Formula, Space group, Case, Functional, Remark, Result
InN, P63mc, "wurtzite structure, in tension along [0001], other stresses relaxed", DFT (r2SCAN), -, true tensile stress (at 20% tensile strain) 21.6 GPa
α-cristobalite SiO2(101) with 4.9 single silanols per nm², -, "reaction Y-O-H* + ZrCl4 → Y-O-ZrCl3* + HCl (next cycle's ligand exchange; following O-H* + YCp3 → O-Y(C5H5)2* + CpH and then O-Y(C5H5)2* + H2O → O-Y(C5H5)(OH)* + CpH and then O-Y(C5H5)(OH)* + H2O → O-Y(OH)2* + CpH; the grafted Y is bonded to three O and one OH of the surface), 1.63 nm² cell", r²SCAN+rVV10, "a surface group had already gained or lost an atom, unlike in the equation; the starting fragment isn't quite the equation's", "highest occupied level of the slab (before the step, relative to vacuum) -6.86 eV; lowest unoccupied level of the slab (before the step, relative to vacuum) -1.23 eV; change in the cell's outward dipole (at the transition state, from the surface before the step) -0.52 e Å"
gaseous C12H24B3N3 (SMILES C1CCN2B(C1)N1CCCCB1N1CCCCB21), -, "from the crystal with space group C2/c, 4 formula units per primitive cell, an ordered model of a disordered crystal", rev-vdW-DF2, -, dipole moment 0.02 D; mean B-N bond length 1.443 Å; mean B-C bond length 1.589 Å
gas-phase protolysis InCp + CH3SH → In(CH3S) + CpH, -, -, ωB97X-D3(BJ), -, "activation entropy at 298 K and 1 bar (from separated reactants, singlet path) -142.6 J/(mol K); zero-point contribution to the activation enthalpy (from separated reactants, singlet path) -6.8 kJ/mol"
the reaction Co(EtCp)2(g) + AlCl3(g) + 13/2 H2(g) → CoAl(s) + 7 C2H4(g) + 3 HCl(g), -, -, rev-vdW-DF2, "this method missed its lab check, putting depositions too far uphill", electronic reaction energy 3.74 eV; reaction free energy with each gas at 1 bar (200 °C) 2.32 eV; reaction free energy with each gas at 1 bar (300 °C) 1.92 eV; reaction free energy with each gas at 1 bar (400 °C) 1.54 eV
N_O near the a-Al2O3/a-InGa3Zn2O8 interface, -, "0.7 Å into the amorphous Al2O3 from interface 1, at a site bonded to 3 Al", HISS, one site in one model; a metastable level in HSE06; includes a wider rearrangement of the stack; not converged with the cell's size; the same calculation in HSE06 missed its lab check, transition level above valence band of amorphous InGa3Zn2O8 (+2/+1) 1.67 eV
"3-atom W cluster on hydroxylated monoclinic HfO2(-111), with 2.3 terminal OH and 2.3 bridging OH per nm²", -, -, r²SCAN+rVV10, "this method missed its lab check; reactions weren't searched for, so a lower one may exist", "energy of a form that breaks surface bonds, relative to the lowest intact form -0.31 eV"
Rh(CH2CHCH2)(CO)2/H2 thermal ALD process for Rh on Rh(111), -, "doses: 10 Pa for 2 s then 100 Pa for 10 s, with 5 s purges", a mean-field microkinetic model on RPBE//rev-vdW-DF2 (worse than guessing on published processes), "this model missed its lab check; the model has no sink for the precursor's carbon, so any that stays limits growth", lowest temperature of the ALD window (scanned from 50 to 400 °C) 150 °C
amorphous In-Ga-Zn-O (In:Ga:Zn = 2:3:1), -, "O atom (of a hydroxyl; neighbours In at 2.14 Å (which has 5 O), In at 2.37 Å (6 O), In at 2.43 Å (5 O); H at 0.986 Å; 0.99 Å from the defect) at interstitial H (charge +1; as a hydroxyl; nearest metals In at 2.5 Å, In at 2.6 Å, In at 2.8 Å, In at 2.9 Å and Ga at 3.1 Å), 1 eV broadening, energy scale calibrated to ZnO's measured peak", LAK with a full core hole on r²SCAN geometries, not checked against measurements; a learned potential made the glass, peak cross-section of the O K-edge absorption (1st of 2 peaks) 1.54 Mb; peak cross-section of the O K-edge absorption (2nd of 2 peaks) 0.67 Mb
O vacancy with added NH near the a-HfO2/a-InGa3Zn2O8 interface, -, 0.7 Å into the amorphous InGa3Zn2O8 from interface 1, HISS, one site in one model; the glass itself may hold the carrier; the passivant doesn't stay bonded at the defect; includes a wider rearrangement of the stack; the same calculation in HSE06 missed its lab check, transition level above valence band of amorphous InGa3Zn2O8 (+5/0) 2.83 eV
bare GaN(10-10) surface, -, "Xe atom (bonded to 2 F) of intact adsorbed XeF2, coverage 1.01 per nm²", PBEsol ΔSCF on r²SCAN+rVV10 geometries, "its lab check passed, but had no case like this; at best metastable, as a reacted form is lower; less sure, as electrons probably drifted into a level that the hole pulls down", "core-level Xe 3d5/2 binding energy (from the vacuum level of the adsorbate-free surface, calibrated to one measured line) 675.52 eV"
"bare WC(0001), ending in W", -, "ordered monolayer of the phosphonic acid C6H7O3P (R-PO(OH)2 → RPO3H* + ½ H2, R = phenyl)", optB88-vdW on rev-vdW-DF2 geometries, this kind of calculation missed its lab check, "packing density with the lowest energy per molecule (out of 3.42, 3.9 and 4.55) 4.55 molecules/nm²"
bare TiN(100), -, "Co atom (in C6H5CoO; bonded to 6 C, and to Ti of the surface) of the adsorbed product of the step CoCp(CO)2 → Co(C5H5)(CO)* + CO*, coverage 0.86 per nm²", PBEsol ΔSCF on r²SCAN+rVV10 geometries, "its lab check passed, but had no case like this; its calibration, in a metal, may not carry over; the product may have lower forms; less sure for a transition metal in a compound", "core-level Co 2p3/2 binding energy (from the Fermi level, calibrated to one measured line) 778.73 eV"
a-Ga2O3, -, "Ga atom (bonded to 4 O; to 5 O without the defect; 3.37 Å from the defect) at an O vacancy holding two H (charge 0; as two H on metals; the missing O was bonded to 3 Ga; nearest metals Ga at 1.9 Å, Ga at 2.2 Å, Ga at 2.6 Å, Ga at 2.7 Å and Ga at 2.9 Å)", DFT (r2SCAN), such values missed their lab check; a learned potential made the glass, quadrupole coupling C_Q of ⁷¹Ga 14.8 MHz; field-gradient asymmetry η 0.87
Si(100)-2×1 saturated with one OH and one H per dimer (OH groups aligned on one side of the row), -, "those unreacted Si-H bonds that were held in place (2 per cell) around the step O-H* + MoO2Cl2 → O-MoO2Cl* + HCl, 1.2 nm² cell", finite-field PBEsol, not checked against measurements; each bond is taken as a local mode, "summed infrared intensity of their stretches (before the step, field normal to the surface) 28 km/mol"
reaction Ru(CH3C(O)CHC(CH2)O)* → Ru* + CH3C(O)CHC(CH2)O* on Al/Ru-terminated RuAl(110), -, -, RPBE//rev-vdW-DF2, this method puts whole depositions too far uphill, reaction energy (each species adsorbed separately) 0.36 eV
bare Ag(111), -, "ordered monolayer of the phosphonic acid C6H6F9O3P (R-PO(OH)2 → RPO3H* + ½ H2, R = 1H,1H,2H,2H-perfluorohexyl), 2.32 molecules per nm², 1 per cell", rev-vdW-DF2, this kind of calculation missed its lab check; such tilts were far too large, tilt of the tails from the surface normal 64 degrees
TaB2, P6/mmm, "O trapped at a vacancy of Ta, O next to 2 B, including the vacancy's formation, O taken from H2O with release of H2, removed Ta referred to the pure element", DFT (r2SCAN), "not checked against measurements; the real crystal is probably full of vacancies, unlike this ideal one", solution energy (without zero-point energy) 3.12 eV; solution energy (with zero-point energy) 2.94 eV
bare monoclinic ZrO2(-111) substrate, -, "ordered monolayer of the sulfonic acid C4H10O3S (R-SO3H → RSO3* + H*, R = butyl, H* on a surface anion), 4.51 molecules per nm², 2 per cell", BEEF-vdW on rev-vdW-DF2 geometries, this kind of calculation missed its lab check; such changes were mostly too negative, "change in work function on coating (the step in the vacuum level, with no band bending) -0.72 eV"
amorphous InGaO_x (In/Ga = 1/2), -, "O atom (neighbours Ga at 1.84 Å (which has 4 O), Ga at 1.88 Å (5 O), In at 2.23 Å (6 O)), defect-free, quenched sample 4, rearranged to a lower form, 1 eV broadening, energy scale calibrated to ZnO's measured peak", r²SCAN with a full core hole, such values missed their lab check; a learned potential made the glass, onset of the O K-edge absorption (where the cross-section reaches 0.25 Mb) 532.00 eV; centroid of the O K-edge absorption (over 528 to 548 eV) 538.50 eV; peak energy of the O K-edge absorption (1st of 4 peaks) 533.8 eV; peak energy of the O K-edge absorption (2nd of 4 peaks) 537.1 eV; peak energy of the O K-edge absorption (3rd of 4 peaks) 538.5 eV; peak energy of the O K-edge absorption (4th of 4 peaks) 544.0 eV
the reaction CH3CH2CH2* → CH3CHCH2* + H* on Al/Cu-terminated θ-CuAl2(101), -, -, harmonic transition-state theory on r²SCAN+rVV10//rev-vdW-DF2, the same calculation in rev-vdW-DF2 missed its lab check on barriers, "log10 of the forward rate constant in s⁻¹ (200 °C) -0.1; log10 of the forward rate constant in s⁻¹ (300 °C) 2.2; log10 of the forward rate constant in s⁻¹ (400 °C) 3.7; log10 of the backward rate constant in s⁻¹ (300 °C, per site at unit coverages) 7.7"
amorphous In-Ga-Zn oxide (In:Ga:Zn = 10:1:1), -, "O atom (bonded to 4 In; 3.81 Å from the defect) at interstitial H (charge -1; as H on metal; nearest metals In at 1.8 Å, In at 2.8 Å, Zn at 2.9 Å, Ga at 3.2 Å and In at 3.2 Å)", HSE06 on r²SCAN geometries, such values missed their lab check; a learned potential made the glass; usually not the lowest form at this charge; includes a lasting rearrangement of the glass, quadrupole coupling C_Q of ¹⁷O 1.95 MHz
7.5 HBr nm⁻² on initially bare hexagonal La2O3(0001), -, 1.20 nm² cell, rev-vdW-DF2//r²SCAN+rVV10, "a rebuilt layer, which a real surface needn't reach", shift of the vacuum level from the unmodified surface (against the potential deep in the slab) 1.05 eV
zirconium carbide ZrC, Fm-3m, "B in an interstitial position, under 1 bar each of B2H6 and H2, if no compound forms", RPBE on rescaled r²SCAN geometries, not checked against measurements, log10 of the solubility in B atoms per host atom (100 °C) -26.2; log10 of the solubility in B atoms per host atom (400 °C) -12.0; log10 of the solubility in B atoms per host atom (800 °C) -5.4
C vacancy with added 4 H near the interface of SiO2 on the polar faces of 4H-SiC, -, "3.8 Å into the 4H-SiC from interface 1, the Si face, (0001), of 4H-SiC against SiO2", hybrid DFT (HSE06), one site in one model; not checked against measurements, passivation reaction energy (negative if exothermic) exchanging atoms with H2 molecules (Fermi level at mid-gap of 4H-SiC) -0.67 eV
amorphous In-Ga-Zn-O (In:Ga:Zn = 1:4:1), -, "O atom (neighbours Ga at 1.85 Å (which has 4 O), Ga at 1.87 Å (4 O), In at 2.28 Å (6 O); 2.49 Å from the defect) at an O vacancy (charge 0; the missing O was bonded to 2 Ga and 1 Zn; nearest metals Ga at 1.6 Å, Zn at 1.7 Å, Ga at 2.2 Å, Ga at 2.6 Å and In at 3.3 Å), 1 eV broadening, energy scale calibrated to ZnO's measured peak", r²SCAN with a full core hole, not checked against measurements; a learned potential made the glass, peak cross-section of the O K-edge absorption (1st of 3 peaks) 1.32 Mb; peak cross-section of the O K-edge absorption (2nd of 3 peaks) 0.58 Mb; peak cross-section of the O K-edge absorption (3rd of 3 peaks) 0.54 Mb
β-Si3N4(0001) with 6.0 OH and 6.0 NH per nm², -, "F atom (bonded to B) of intact adsorbed BF3, coverage 0.67 per nm²", HSE06 ΔSCF on r²SCAN+rVV10 geometries, "not checked against measurements; the surface is metastable, as it has a lower form; a bond of the surface opens", core-level F 1s binding-energy shift (relative to F bonded to B in gaseous BF3) -4.09 eV
Ru(0001)-(1×1)-H with H in all fcc hollows, -, "C atom (in a molecule with no bond to the surface; bonded to 3 H and Si; one of 2 alike) of intact adsorbed SiMe2(NMe2)2, coverage 0.99 per nm²", RPBE ΔSCF on r²SCAN+rVV10 geometries, "not checked against measurements; at best metastable, as a reacted form is lower; the hole is probably overscreened in this small cell; a charge-transfer final state, so the main line may lie higher", "core-level C 1s binding-energy shift (relative to C bonded to 3 H and Si in gaseous SiMe2(NMe2)2, after adding the adsorbate-free surface's work function) -0.07 eV"
splitting of SiH3-GeH3 (model cluster for SiGe) at its Si–Ge bond by the HF2⁻ anion together with the NH4⁺ cation in aqueous medium, -, "3 further explicit waters, etchant at 1 mol/L, its parts already together, associative path", ωB97M-V/SMD//B3LYP-D4, "this method missed its lab check; no saddle was found, so a constrained structure stands in for it", "Gibbs energy of the second transition state relative to the separated reactants (Si-Ge breaks, 25 °C) 81.1 kJ/mol"
CuAu-I ordered InGaAs2, -, "defect pair of a Te-on-As substitution and a C-on-As substitution, an ordered alloy, in its lowest form at each charge", hybrid DFT (HSE06), not checked against measurements, "relaxation volume (charge 0) -16.5 Å³; slope of the formation energy with tensile biaxial strain in the (001) plane (charge 0) 56 meV/%; slope of the formation energy with tensile strain under uniaxial stress along [100] of the tetragonal cell (charge 0, minimum over orientations) 23 meV/%; slope of the formation energy with tensile strain under uniaxial stress along [100] of the tetragonal cell (charge 0, maximum over orientations) 32 meV/%"
clean Ir(111), -, "C atom (bonded to H, 2 C and Co, and to Ir of the surface) of intact adsorbed CoCp2, coverage 0.98 per nm²", RPBE ΔSCF on r²SCAN+rVV10 geometries, "its lab check passed, but had no case like this; partly dissociated, with a bond stretched by over 18%; may be in another magnetic state", "core-level C 1s binding energy (from the Fermi level, calibrated to one measured line) 284.13 eV"
4H-SiC, -, "defect pair of a C interstitial and antisite Si on the C sublattice, 4H polytype, charge +1, spin 1/2, on the quasi-cubic site of C, about Cs symmetry, nucleus: Si with 1 C at 1.90 Å and 4 Si at 2.18 to 2.33 Å, part of the defect, 1.9 Å from the atom with the most spin", hybrid DFT (HSE06), this charge is never the stable one, net spin on the atom (in its Voronoi cell) 0.028 electrons; net s spin on the atom (in its PAW sphere) -0.003 electrons; net p spin on the atom (in its PAW sphere) -0.003 electrons; net d spin on the atom (in its PAW sphere) 0.014 electrons